Computed values

SrV2P4O14 (space group P-1), Sb substituting for P (site 1 of 2), 1 in 8; PBEsol; substitutional energy: 5.0 eV
Sn3Rh5 (space group Cmmm, orthorhombic), Ga(Sn) defect (8-fold site), 1/12 substitution; PBEsol; substitutional energy: -0.3 eV